{"compound": "SmMgGa", "space_group": "P6̄2m, no. 189", "method": "DFT-HSE06", "intrinsic carrier concentration at 300 K [cm^-3]": 1.7e+20, "intrinsic carrier concentration at 600 K [cm^-3]": 2.1e+20, "intrinsic carrier concentration at 900 K [cm^-3]": 2.9e+20}
{"compound": "In₅SnSb₃Te", "space_group": "P1, no. 1", "method": "HSE06 with spin–orbit coupling", "intrinsic carrier concentration at 300 K [cm^-3]": 6.9e+16, "intrinsic carrier concentration at 600 K [cm^-3]": 6.2e+17, "intrinsic carrier concentration at 900 K [cm^-3]": 2e+18}
{"compound": "Cs₂SiP₂", "space_group": "Ibam, no. 72", "method": "r²SCAN with spin–orbit coupling", "intrinsic carrier concentration at 900 K [cm^-3]": 9.7e+15}
{"compound": "BiSb₃Te₆", "space_group": "R3m, no. 160", "method": "r²SCAN with spin–orbit coupling", "remark": "The undoped crystal's own electrons and holes change the coefficient by 10 μV/K or more up to 10¹⁹ per cm³ at 300 K, up to 10¹⁹ at 600 K and up to 10²⁰ at 900 K, and the second set's often at heavier doping and lower temperature too. Those values hang on the gap, and on giving electrons and holes the same relaxation time. r2SCAN usually makes a gap too narrow. HSE06 gives these bands a gap of 0.12 eV", "intrinsic carrier concentration at 300 K [cm^-3]": 1.6e+18, "intrinsic carrier concentration at 600 K [cm^-3]": 1.3e+19, "intrinsic carrier concentration at 900 K [cm^-3]": 3.7e+19}
{"compound": "CuGaSeS", "space_group": "Cc, no. 9", "method": "r²SCAN with spin–orbit coupling", "remark": "The undoped crystal's own electrons and holes change the coefficient by 10 μV/K or more up to 10¹⁸ per cm³ at 900 K, and the second set's often at heavier doping and lower temperature too. Those values hang on the gap, and on giving electrons and holes the same relaxation time. r2SCAN usually makes a gap too narrow. HSE06 gives these bands a gap of 1.72 eV", "intrinsic carrier concentration at 600 K [cm^-3]": 3e+15, "intrinsic carrier concentration at 900 K [cm^-3]": 1.3e+17}
{"compound": "CrB-type strontium monosilicide", "method": "r²SCAN with spin–orbit coupling", "remark": "The undoped crystal's own electrons and holes change the coefficient by 10 μV/K or more up to 10²¹ per cm³ at 300 K, up to 10²¹ at 600 K and up to 10²¹ at 900 K, and the second set's often at heavier doping and lower temperature too. Those values, of which some even have their sign reversed, hang on the overlap, and on giving electrons and holes the same relaxation time. r2SCAN can close a real gap", "intrinsic carrier concentration at 300 K [cm^-3]": 8.4e+20, "intrinsic carrier concentration at 600 K [cm^-3]": 8.9e+20, "intrinsic carrier concentration at 900 K [cm^-3]": 9.9e+20}
{"compound": "BaCuTeF", "space_group": "P4/nmm, no. 129", "method": "HSE06 with spin–orbit coupling", "intrinsic carrier concentration at 900 K [cm^-3]": 1.1e+15}
{"compound": "Ca4Bi2O", "space_group": "I4/mmm", "method": "HSE06 with spin–orbit coupling", "intrinsic carrier concentration at 600 K [cm^-3]": 3.4e+15, "intrinsic carrier concentration at 900 K [cm^-3]": 1.2e+17}
{"compound": "CuAu-I GaAlAs₂", "method": "HSE06 with spin–orbit coupling", "intrinsic carrier concentration at 900 K [cm^-3]": 8.5e+14}
{"compound": "Li₃CuO₃", "space_group": "P4₂/mnm, no. 136", "method": "r²SCAN with spin–orbit coupling", "remark": "The undoped crystal's own electrons and holes change the coefficient by 10 μV/K or more up to 10¹⁸ per cm³ at 900 K, and the second set's often at heavier doping and lower temperature too. Those values hang on the gap, and on giving electrons and holes the same relaxation time. r2SCAN usually makes a gap too narrow. HSE06 gives these bands a gap of 2.91 eV; The holes are so heavy that they may hop rather than move in bands, which the calculation assumes", "intrinsic carrier concentration at 900 K [cm^-3]": 1.2e+17}
{"compound": "LiSr2Si3", "space_group": "Fddd", "method": "r²SCAN with spin–orbit coupling", "remark": "The undoped crystal's own electrons and holes change the coefficient by 10 μV/K or more up to 10²⁰ per cm³ at 300 K, up to 10²⁰ at 600 K and up to 10²¹ at 900 K, and the second set's often at heavier doping and lower temperature too. Those values, of which some even have their sign reversed, hang on the gap, and on giving electrons and holes the same relaxation time. r2SCAN usually makes a gap too narrow. HSE06 gives these bands no gap", "intrinsic carrier concentration at 300 K [cm^-3]": 3.7e+19, "intrinsic carrier concentration at 600 K [cm^-3]": 1.3e+20, "intrinsic carrier concentration at 900 K [cm^-3]": 2.6e+20}
{"compound": "LiSrAs", "space_group": "Pnma", "method": "HSE06 with spin–orbit coupling", "intrinsic carrier concentration at 900 K [cm^-3]": 2e+15}
{"compound": "LuCuSn", "space_group": "P63mc", "method": "HSE06 with spin–orbit coupling", "intrinsic carrier concentration at 300 K [cm^-3]": 5.8e+20, "intrinsic carrier concentration at 600 K [cm^-3]": 6e+20, "intrinsic carrier concentration at 900 K [cm^-3]": 6.3e+20}
{"compound": "Sb4S3", "space_group": "R-3m", "method": "r²SCAN with spin–orbit coupling", "remark": "The undoped crystal's own electrons and holes change the coefficient by 10 μV/K or more up to 10²⁰ per cm³ at 300 K, up to 10²¹ at 600 K and up to 10²¹ at 900 K, and the second set's often at heavier doping and lower temperature too. Those values, of which some even have their sign reversed, hang on the overlap, and on giving electrons and holes the same relaxation time. r2SCAN can close a real gap. HSE06 gives these bands no gap", "intrinsic carrier concentration at 300 K [cm^-3]": 2.5e+20, "intrinsic carrier concentration at 600 K [cm^-3]": 2.6e+20, "intrinsic carrier concentration at 900 K [cm^-3]": 2.9e+20}
{"compound": "Hg₄Se₃S", "space_group": "Pmn2₁, no. 31", "method": "HSE06 with spin–orbit coupling", "intrinsic carrier concentration at 300 K [cm^-3]": 6.9e+17, "intrinsic carrier concentration at 600 K [cm^-3]": 2.8e+18, "intrinsic carrier concentration at 900 K [cm^-3]": 6.8e+18}
{"compound": "InSbS", "space_group": "C2/m, no. 12", "method": "r²SCAN with spin–orbit coupling", "remark": "The undoped crystal's own electrons and holes change the coefficient by 10 μV/K or more up to 10¹⁸ per cm³ at 900 K, and the second set's often at heavier doping and lower temperature too. Those values hang on the gap, and on giving electrons and holes the same relaxation time. r2SCAN usually makes a gap too narrow. HSE06 gives these bands a gap of 1.34 eV", "intrinsic carrier concentration at 600 K [cm^-3]": 7.3e+14, "intrinsic carrier concentration at 900 K [cm^-3]": 5.4e+16}
{"compound": "4H-tin diselenide", "space_group": "P6₃mc, no. 186", "method": "r²SCAN with spin–orbit coupling", "remark": "The undoped crystal's own electrons and holes change the coefficient by 10 μV/K or more up to 10¹⁸ per cm³ at 600 K and up to 10¹⁹ at 900 K, and the second set's often at heavier doping and lower temperature too. Those values, of which some even have their sign reversed, hang on the gap, and on giving electrons and holes the same relaxation time. r2SCAN usually makes a gap too narrow. HSE06 gives these bands a gap of 1.03 eV", "intrinsic carrier concentration at 600 K [cm^-3]": 1.9e+17, "intrinsic carrier concentration at 900 K [cm^-3]": 3.5e+18}
{"compound": "LaAuO", "space_group": "P4/nmm", "method": "HSE06 with spin–orbit coupling", "intrinsic carrier concentration at 300 K [cm^-3]": 5.5e+16, "intrinsic carrier concentration at 600 K [cm^-3]": 3.6e+18, "intrinsic carrier concentration at 900 K [cm^-3]": 1.9e+19}
{"compound": "SrCaZnAs₂", "space_group": "Cmc2₁, no. 36", "method": "r²SCAN with spin–orbit coupling", "remark": "The undoped crystal's own electrons and holes change the coefficient by 10 μV/K or more up to 10¹⁸ per cm³ at 900 K, and the second set's often at heavier doping and lower temperature too. Those values hang on the gap, and on giving electrons and holes the same relaxation time. r2SCAN usually makes a gap too narrow. HSE06 gives these bands a gap of 1.24 eV", "intrinsic carrier concentration at 600 K [cm^-3]": 2.2e+15, "intrinsic carrier concentration at 900 K [cm^-3]": 1.1e+17}
{"compound": "B1 lead telluride", "method": "HSE06 with spin–orbit coupling", "intrinsic carrier concentration at 300 K [cm^-3]": 4.2e+16, "intrinsic carrier concentration at 600 K [cm^-3]": 1.4e+18, "intrinsic carrier concentration at 900 K [cm^-3]": 7.6e+18}
{"compound": "LaMgGa", "space_group": "P-62m", "method": "HSE06 with spin–orbit coupling", "intrinsic carrier concentration at 300 K [cm^-3]": 1.1e+20, "intrinsic carrier concentration at 600 K [cm^-3]": 1.7e+20, "intrinsic carrier concentration at 900 K [cm^-3]": 2.9e+20}
{"compound": "In3GaN4", "space_group": "Cm", "method": "HSE06 with spin–orbit coupling", "intrinsic carrier concentration at 600 K [cm^-3]": 1e+15, "intrinsic carrier concentration at 900 K [cm^-3]": 5.9e+16}
{"compound": "Sr2Pd3O8", "space_group": "R-3m", "method": "r²SCAN with spin–orbit coupling", "remark": "The undoped crystal's own electrons and holes change the coefficient by 10 μV/K or more up to 10¹⁸ per cm³ at 600 K and up to 10¹⁹ at 900 K, and the second set's often at heavier doping and lower temperature too. Those values, of which some even have their sign reversed, hang on the gap, and on giving electrons and holes the same relaxation time. r2SCAN usually makes a gap too narrow. HSE06 gives these bands a gap of 2.35 eV", "intrinsic carrier concentration at 600 K [cm^-3]": 2.6e+17, "intrinsic carrier concentration at 900 K [cm^-3]": 6.7e+18}
{"compound": "In₃GeO₆", "space_group": "Cmc2₁, no. 36", "method": "r²SCAN with spin–orbit coupling", "remark": "The undoped crystal's own electrons and holes change the coefficient by 10 μV/K or more up to 10²¹ per cm³ at 300 K, up to 10²¹ at 600 K and up to 10²¹ at 900 K, and the second set's often at heavier doping and lower temperature too. Those values, of which some even have their sign reversed, hang on the overlap, and on giving electrons and holes the same relaxation time. r2SCAN can close a real gap. HSE06 gives these bands no gap", "intrinsic carrier concentration at 300 K [cm^-3]": 1.3e+21, "intrinsic carrier concentration at 600 K [cm^-3]": 1.4e+21, "intrinsic carrier concentration at 900 K [cm^-3]": 1.4e+21}
{"compound": "Tl₂PdSe₂", "space_group": "Pbam, no. 55", "method": "r²SCAN with spin–orbit coupling", "remark": "The undoped crystal's own electrons and holes change the coefficient by 10 μV/K or more up to 10²⁰ per cm³ at 300 K, up to 10²⁰ at 600 K and up to 10²¹ at 900 K, and the second set's often at heavier doping and lower temperature too. Those values, of which some even have their sign reversed, hang on the overlap, and on giving electrons and holes the same relaxation time. r2SCAN can close a real gap. HSE06 gives these bands a gap of 0.11 eV", "intrinsic carrier concentration at 300 K [cm^-3]": 1.2e+20, "intrinsic carrier concentration at 600 K [cm^-3]": 1.8e+20, "intrinsic carrier concentration at 900 K [cm^-3]": 2.8e+20}
{"compound": "BiRuTe", "space_group": "P21/c", "method": "HSE06 with spin–orbit coupling", "intrinsic carrier concentration at 600 K [cm^-3]": 6.1e+16, "intrinsic carrier concentration at 900 K [cm^-3]": 2e+18}
{"compound": "Cu₂HgSiSe₄", "space_group": "I4̄2m, no. 121", "method": "HSE06 with spin–orbit coupling", "intrinsic carrier concentration at 600 K [cm^-3]": 2.9e+15, "intrinsic carrier concentration at 900 K [cm^-3]": 1.2e+17}
{"compound": "Pd₃V₂S₈", "space_group": "P3̄m1, no. 164", "method": "r²SCAN with spin–orbit coupling", "remark": "The undoped crystal's own electrons and holes change the coefficient by 10 μV/K or more up to 10¹⁹ per cm³ at 900 K, and the second set's often at heavier doping and lower temperature too. Those values hang on the gap, and on giving electrons and holes the same relaxation time. r2SCAN usually makes a gap too narrow. HSE06 gives these bands a gap of 1.71 eV", "intrinsic carrier concentration at 600 K [cm^-3]": 2e+16, "intrinsic carrier concentration at 900 K [cm^-3]": 1e+18}
{"compound": "Ga₄SnSb₂Se", "space_group": "I4̄2m, no. 121", "method": "r²SCAN with spin–orbit coupling", "remark": "The undoped crystal's own electrons and holes change the coefficient by 10 μV/K or more up to 10¹⁹ per cm³ at 600 K and up to 10¹⁹ at 900 K, and the second set's often at heavier doping and lower temperature too. Those values, of which some even have their sign reversed, hang on the gap, and on giving electrons and holes the same relaxation time. r2SCAN usually makes a gap too narrow. HSE06 gives these bands a gap of 0.59 eV", "intrinsic carrier concentration at 300 K [cm^-3]": 1.1e+16, "intrinsic carrier concentration at 600 K [cm^-3]": 7.1e+17, "intrinsic carrier concentration at 900 K [cm^-3]": 4.4e+18}
{"compound": "Ba₂Zn₂O₂TeSe", "space_group": "P3m1, no. 156", "method": "HSE06 with spin–orbit coupling", "intrinsic carrier concentration at 900 K [cm^-3]": 1e+15}
{"compound": "Ag₂MgSnS₄", "space_group": "P4̄2m, no. 111", "method": "r²SCAN with spin–orbit coupling", "remark": "The undoped crystal's own electrons and holes change the coefficient by 10 μV/K or more up to 10¹⁹ per cm³ at 900 K, and the second set's often at heavier doping and lower temperature too. Those values hang on the gap, and on giving electrons and holes the same relaxation time. r2SCAN usually makes a gap too narrow. HSE06 gives these bands a gap of 1.58 eV", "intrinsic carrier concentration at 600 K [cm^-3]": 6.8e+15, "intrinsic carrier concentration at 900 K [cm^-3]": 3.2e+17}
{"compound": "triclinic ruthenium tetraphosphide", "method": "r²SCAN with spin–orbit coupling", "remark": "The undoped crystal's own electrons and holes change the coefficient by 10 μV/K or more up to 10¹⁸ per cm³ at 900 K, and the second set's often at heavier doping and lower temperature too. Those values hang on the gap, and on giving electrons and holes the same relaxation time. r2SCAN usually makes a gap too narrow. HSE06 gives these bands a gap of 1.92 eV", "intrinsic carrier concentration at 900 K [cm^-3]": 8.5e+16}